Computed values

r²SCAN run on InGa₃P₃As (space group Cm) finished: unit cell dimension a = 7.940 Å, lattice constant b = 15.87 Å, c lattice constant = 5.622 Å
PBEsol run on CaPtGeSi2 (space group I4mm), (100) surface, 10.7 Å film finished: work function Φ = 4.11 eV